Task: estimate the r²SCAN result for ZnMnO2 (space group Pna21, #33).
Answer: magnetic moment per atom 0.00 Bohr magnetons per atom

Q: What does r2SCAN+rVV10 give for LuAuTe2 (space group P-3m1)?
A: The magnetic moment per atom is 0.00 Bohr magnetons per atom.

Task: estimate the r2SCAN+rVV10 result for SrSnF4 (space group P4/nmm).
Answer: theoretical density 5.10 g cm⁻³, energy above the convex hull of competing phases 15 meV per atom and cohesive energy 4.85 eV atom⁻¹

Q: What does r2SCAN+U+rVV10 give for ZnFeInO4 (space group P2/m, #10)?
A: The magnetic moment per atom is 0.00 Bohr magnetons per atom.

Task: estimate the r²SCAN result for Ti3W2C5 (space group R-3m).
Answer: mean atomic volume 10.1 Å³ per atom

Q: What does r²SCAN give for RbBa2Nb3O10 (space group Cm)?
A: The magnetic moment per atom is 0.00 Bohr magnetons per atom.

Q: What does HSE give for Sr3SbI3 (space group Pm-3m)?
A: The calculated band gap is 1.93 eV.

Q: What does r2SCAN+rVV10 give for CuSb (space group P63/mmc, #194)?
A: The mean atomic volume is 19.0 Å³ per atom.

Task: estimate the r2SCAN+U+rVV10 result for W2Br3Cl3 (space group Pmma).
Answer: mean atomic volume 27.6 Å³ per atom

Q: What does HSE give for CaIn2Te2I2 (space group P3m1, #156)?
A: The calculated band gap is 1.82 eV.

Q: What does the learned potential PET-MAD, at its own relaxed structure and not DFT's give for Ba2La7Sb7Te4 (space group I4/mmm, #139)?
A: The equilibrium volume predicted by a machine-learned interatomic potential is 36.33 Å³ per atom, the E_form (relaxed and evaluated with an ML potential) is -1.567 eV atom⁻¹ and the energy above hull after MLIP-only relaxation is 71 meV per atom.

Task: estimate the r²SCAN result for the (211) facet of B2 ScIr (space group Pm-3m, #221).
Answer: workfunction 3.50 eV